Q: What does r²SCAN+rVV10 give for a wurtzite-phase Al₀.₆₇Sc₀.₃₃N(0001) layer between two molybdenum (110) contacts held at the same potential (8 cation planes thick, ordered alloy with zigzag chains of the rarer cation, bcc Mo strained to fit the film, abrupt single-domain model, with 1/3 N removed for each outermost cation at its top interface, polarized away from the top interface, planes counted from the interface that the polarization points away from) (remark: not checked against measurements)?
A: The out-of-plane polar cation-anion offset in cation plane 2 is 0.52 Å, the out-of-plane polar cation-anion offset in cation plane 3 is 0.52 Å, the out-of-plane polar cation-anion offset in cation plane 4 is 0.52 Å, the out-of-plane polar cation-anion offset in cation plane 5 is 0.52 Å, the out-of-plane polar cation-anion offset in cation plane 6 is 0.52 Å and the out-of-plane polar cation-anion offset in cation plane 7 is 0.52 Å.